epsilon-NiIn [P6/mmm], (0001) surface, no spin by r2SCAN -> work function Φ 4.22 eV
Ta3Re4Al [I4/mmm], (116) surface by r2SCAN -> work function Φ 4.48 eV
YAu3 [Pmmn], (011) surface by r2SCAN -> work function Φ 4.67 eV
BaNiAl4Si2 [R-3m], (0001) surface, no spin by r2SCAN -> work function Φ 1.75 eV